Computed values

r²SCAN gives La2NiAl6Si4 (space group R-3m) an elastic constant C11 of 166 GPa, an elastic constant C12 of 46.5 GPa, an elastic constant C13 of 48.3 GPa, an elastic constant C33 of 157 GPa, an elastic constant C44 of 47.7 GPa and an elastic constant C14 of 12.7 GPa.
r²SCAN predicts that MnCo3 (space group Pmmn, #59) has a slope of ln(magnetic moment) vs. ln(volume) of 0.42 and a bulk modulus −V(∂P/∂V) of 165 GPa.
r2SCAN+rVV10 predicts that Sr4YS5 (space group I4/m, #87) has a volume-normalized absorption cross section of a small nanosphere in water (400–700 nm) of 1.1 μm²/μm³ and a volume-normalized absorption cross section of a small nanosphere in water (700–1350 nm) of 24 μm²/μm³.
r²SCAN gives Sr3Ag7In2 (space group R-3m) an unscreened Drude ħω_p of 3.49 eV, a lowest plasmon energy of 8.72 eV, a Q_LSP (−ε′/ε″) at 633 nm of 1.4, a total solar absorptance of an opaque surface of 25 %, a light transmittance τv of a 10 nm layer of 38 % and an energy width ΔE of the hyperbolic window of 0.00 eV.